First-principles data

[LAK] α-WB (I41/amd), r2SCAN structure: average Fermi velocity = 7.69 ×10⁵ m/s